Zn3SeTe2 in C222, no. 21 / DFT-HSE06 / calculated lowest direct band-gap energy E_dir 1.377 eV
magnesium gallium oxide in Pnma, no. 62 / DFT-PBEsol / calculated lowest direct band-gap energy E_dir 3.045 eV
K2SrCdSb2 in P-4m2, no. 115 / DFT-HSE06 / calculated lowest direct band-gap energy E_dir 1.173 eV
InAl4PSb4 in I-4, no. 82, under 1 GPa pressure / r²SCAN+rVV10 / calculated lowest direct band-gap energy E_dir 1.730 eV
PbBiAsSe5 in P-1, no. 2 / DFT (LDA) / calculated lowest direct band-gap energy E_dir 0.794 eV
ZnIn2SnN4 in Pm, no. 6, using the ZnGa2SnN4 cell parameters / DFT-HSE06 / calculated lowest direct band-gap energy E_dir 1.053 eV
Mg4SSe3 in Pmn21, no. 31 / LAK / calculated lowest direct band-gap energy E_dir 3.952 eV
digallium trisulfide in I41md, no. 109, uniaxial [001] strain of +2% / DFT-r2SCAN / calculated lowest direct band-gap energy E_dir 3.015 eV; vs experiment: unstrained Ga2S3 (Cc): band gap = 3.2 eV